Computed values

vdW-DF3-opt2 gives neutral interstitial Si (Si_i) in Sr2Rh2GeSi (space group P4mm, no. 99) (24-atom cell) a density of states within about 0.4 eV of the Fermi level of 0.463 states/eV per atom.

vdW-DF-C09 gives L12 TaCo3 a density of states within about 0.4 eV of the Fermi level of 1.116 states/eV per atom.

LDA predicts that a neutral Zn interstitial in MgLa2Zn3Al4 (space group P-4m2) (30-atom cell) has a density of states within about 0.4 eV of the Fermi level of 0.292 states/eV per atom.

LDA predicts that Mg4La2PtCu (space group Amm2, no. 38) has a density of states within about 0.4 eV of the Fermi level of 0.585 states/eV per atom.

r²SCAN+SOC predicts that Zr3Ti2N5 (space group C2/m) has a density of states within about 0.4 eV of the Fermi level of 0.373 states/eV per atom.

r²SCAN+SOC gives a substitutional Ge impurity at the Al site (GeAl) (site 1 of 3) in WAl5 (space group P6322, no. 182) (1 in 40) a density of states within about 0.4 eV of the Fermi level of 0.193 states/eV per atom.

rMS-RPBEl predicts that a substitutional Gd impurity at the Y site (GdY) in LaYRu2Si2 (space group P4mm, no. 99) (1 in 4) has a density of states within about 0.4 eV of the Fermi level of 0.631 states/eV per atom, a spin polarisation near the Fermi level of -0.49 %, a net spin moment of the cell of 7.704 μB and a largest spin moment on one atom of 6.929 μB.

LDA gives L12 Pt3In (space group Pm-3m) a density of states within about 0.4 eV of the Fermi level of 0.719 states/eV per atom.